[r2SCAN+U] RbNaNpBr6 (space group P-31c): dNN(Np–Br) = 2.78 Å, dNN(Na–Br) = 2.96 Å, dNN(Rb–Br) = 3.44 Å